First-principles data

- SnGe3 [P-4m2], +2% uniaxial strain along [110]: DFT (r2SCAN) density of states within about 0.2 eV of the Fermi level 0.029 states/eV per atom
- magnesium cadmium zinc oxide (MgCd2ZnO4) [Cm, #8]: B3LYP calculated smallest direct gap 2.277 eV
- Heusler MnRu2Si [Fm-3m, #225], -1.5% biaxial strain in the (001) plane: DFT (PBE) density of states within about 0.2 eV of the Fermi level 0.557 states/eV per atom, mean Fermi velocity 3.016 10⁵ m/s, spin polarisation near the Fermi level 95.01 %, largest spin moment on one atom 2.804 μB
- intermetallic Mn2ZnAl [P4/mmm, #123], +0.8% uniaxial strain along [001]: DFT (PBE) density of states within about 0.2 eV of the Fermi level 0.682 states/eV per atom, mean Fermi velocity 3.755 10⁵ m/s, spin polarisation near the Fermi level -46.55 %, largest spin moment on one atom 2.553 μB
- lead tin titanium oxide (Pb2SnTiO6) [P4mm, #99], started as Cm: DFT (PBEsol) density 8.533 g/cm³, mean distance to the nearest neighbour 2.048 Å, lattice constant a 5.616 Å, lattice constant c 4.177 Å, shortest distance from Pb to another atom 2.543 Å
- calcium ruthenium oxide (Ca2RuO4) [Cmce, #64], +1.5% uniaxial strain along [010]: DFT (PBEsol) net moment 0.17 μB/atom
- intermetallic Mn3Co3Ga2 [R-3m, #166], +2.4% biaxial strain in the (0001) plane, other dimensions held: DFT (PBE) (remark: doubtful) net moment 0.31 μB/atom
- Al2 C3 N3 Nb8 [P-3m1, #164]: MACE-MPA-0 (machine-learned potential) volume 12.9 Å³/atom
- niobium tungsten molybdenum sulfide (Nb2WMoS8) [Pmm2, #25]: r2SCAN+D3(BJ) lattice constant a 3.258 Å, lattice constant b 12.18 Å, lattice constant c 5.652 Å, density 5.347 g/cm³, mean distance to the nearest neighbour 2.417 Å, shortest distance from W to its first shell of neighbours 2.404 Å
- Mg3Cd4HgS8 [Pm]: revPBE mean electron mass 0.19 m_e
- PdNiGe2 [Pmn21], +1.5% biaxial strain in the (001) plane: DFT (r2SCAN) longest distance from Pd to its first shell of neighbours 2.949 Å, strain normal to the (001) plane -1.683 %
- strontium titanium lead oxide (Sr2TiPbO6) [P4/mmm, #123]: DFT (PBE) energy of formation -2.34 eV/atom